Computed values

Task: estimate the DFT (r2SCAN) result for N on O's site in amorphous InGaZnO4 of low density (4.75 g/cm³) (at an O site originally bonded to Ga at 1.88 Å, Zn at 2.01 Å, In at 2.26 Å, In at 2.45 Å) (remark: a learned potential made the glass; not checked against measurements, and a related check on crystals missed; one site in one model).
Answer: reaction energy for filling the oxygen vacancy with ½N2 (charge state 0 → -1, Fermi level at the CBM, negative if favorable) -0.63 eV and reaction energy for filling the oxygen vacancy with ½N2 (charge state +2 → -1, Fermi level at the CBM, negative if favorable) -0.39 eV